Crystal  Case  Functional  Remark  Result
zinc-blende SiGe  silicon-site carbon neighboring a germanium-site vacancy, chemically ordered alloy, total spin moment of 1 μ_B in the -1 charge state and 0 μ_B in the -2 charge state  r2SCAN meta-GGA  the same atoms are lower as another defect; such barriers missed their lab check, and real ones can be far lower  classical capture barrier from the configuration-coordinate curves (electron capture at charge -1) 0.00 eV; Marcus capture barrier (electron capture at charge -1) 0.00 eV; Marcus capture barrier (hole capture at charge -2) 0.62 eV
[Cu(NH3)2(H2O)4]³⁺ in aqueous solution  triplet state, octahedral geometry  B3LYP-D4/C-PCM with no outer waters  -  O-H bond length of the most positive H 0.976 Å; zero-point energy 474.4 kJ/mol; coordination number of Cu 6